Simulation summary

When Ce$_2$Zn$_{17}$ (#166) is calculated with DFT (PBEsol), the density of states within about 0.4 eV of the Fermi level is 1.058 states/eV per atom, the spin polarisation near the Fermi level is 45.11 % and the largest spin moment on one atom is 0.589 μB. We ran PET-OMat-S (machine-learned potential) on TiCo4Ge3 (I4/mmm) and found that its lowest optical phonon at the zone centre (negative if imaginary) is 109.2 cm⁻¹. We ran DFT (PBEsol) on MnGaGe (P4/nmm) (-2% biaxial strain in the (001) plane) and found that its volume is 14.1 Å³ per atom. We ran PET-OMat-S (machine-learned potential) on Y$_3$Ru$_2$Al (#123) and found that its energy of formation is -0.37 eV per atom. We ran PET-OMat-S (machine-learned potential) on NiSn2P3 (Cm) and found that its energy of formation is -0.10 eV per atom. When NbCoSi (F-43m) is calculated with DFT (PBEsol), the lowest optical phonon at the zone centre (negative if imaginary) is 292.9 cm⁻¹. When Ti7Fe4Co2 (C2/m) is calculated with DFT (PBEsol), the volume is 13.1 Å³ per atom. When ZrTi$_5$Fe$_4$Cu$_2$ (#139) is calculated with DFT (LDA) (remark: doubtful: it includes the strain energy of another functional's geometry), the energy of formation is -0.31 eV per atom.